At the r²SCAN+rVV10 level, an orthorhombic (Pca2_1) Hf0.5Zr0.5O2(111) ferroelectric capacitor with Ru(0001) electrodes at zero bias (6 cation planes thick, ordered alloy, hcp Ru strained to fit the film, abrupt single-domain model, polarization counted from cubic fluorite, with 1/2 H added for each outermost cation at its top interface, polarized toward the top interface, at the interface that the polarization points away from) (remark: not checked against measurements) shows a Hf(film)–Ru(electrode) contacts per unit interface area of 15.5 per nm², a shortest Hf(film)–Ru(electrode) distance of 3.00 Å and a mean separation of film Hf and electrode Ru atoms in contact across the interface of 3.43 Å.